At the rev-vdW-DF2//r2SCAN+rVV10 level, the reaction Ru(EtCp)2 → C14H17Ru* + H* (by C-H scission; Ru(EtCp)2 = bis(ethylcyclopentadienyl)ruthenium) at a full inhibitor layer of 1,3-dimethylimidazol-2-ylidene (bound by IMe → C5H7N2* + ½ H2; 3.8 per nm²) on clean Ru(0001) surface (A = 1.57 nm² per cell) (remark: not checked against measurements) shows a reaction energy from the separated reactants to the adsorbed products of 2.16 eV.